DFT results

## Mg3HfZr5 [Cm, #8]
DFT (LDA) results
remark: doubtful: it includes the strain energy of another functional's geometry
energy relative to the composition-weighted average of MgZr2 and MgHf2 in their R-3m forms: 1.803 meV atom⁻¹

## Mg3Hf4Zr2 [P-1, #2]
DFT (LDA) results
remark: doubtful: it includes the strain energy of another functional's geometry
energy relative to the composition-weighted average of MgZr2 and MgHf2 in their R-3m forms: 3.022 meV atom⁻¹